First-principles data

compound  space group  system  theory  D(E) averaged from about 0.2 eV below to about 0.2 eV above EF [states/eV per atom]  Fermi-surface average of vF [10⁵ m/s]
Cu2O  Fm-3m, #225  -  DFT-PBEsol  1.401  1.123
PdAuAgIn  I-4m2  -2.4% biaxial strain in the (100) plane  optB86b-vdW  0.364  9.928